A (001) slab of N7 Pa5 Te3 (P4/nmm) was studied in r2SCAN, where its surface energy γ equals 0.13 J/m^2.